Computed values

[DFT-PBEsol] Pd2NiIn4 (R-3m): bulk modulus K = 94 GPa
[N12] W3Ta8Mo intermetallic (Immm, No. 71): average volume per atom = 16.9 Å³/atom
[MACE-MPA-0 (machine-learned potential)] HfMnAu4 (P4/mmm): elastic stiffness constant C44 = 54.07 GPa, polycrystalline Poisson's ratio ν (Hill average) = 0.368
[PBEsol on HSE06 bands with spin–orbit coupling] CsK2Sb (Fm-3m), -1% biaxial strain in the (001) plane: electron mobility (directional average, 300 K) = 233.8 cm2/V·s, average electron mobility in the strained plane at room temperature = 228.9 cm2/V·s, electron mobility perpendicular to the strained plane at room temperature = 243.6 cm2/V·s
[PBEsol+DMFT] vanadium ruthenium nitride V3RuN (Pm-3m, No. 221): largest lasting magnetic moment of any d shell in the paramagnetic regime = 0.238 Bohr magnetons, largest equal-time local magnetic moment of any d shell = 1.846 Bohr magnetons, mass enhancement m*/m = 1.341
[DFT (r2SCAN)] Sb4SSe5 (C2/m): crystallographic density D_x = 5.159 g/cm^3, avg. NN distance r_NN = 2.644 Å, cell length b = 4.055 Å, c = 7.951 Å, conventional unit-cell parameter β = 100.4 deg, average Sb-site bond length (6 nearest neighbors) = 2.915 Å
[rMS-RPBEl] Bi1 Ga4 N1 P2 (R3m, No. 160): formation energy = 0.01 eV/atom
[BEEF-vdW] PbZnSe2 (Cm): formation energy = -0.53 eV/atom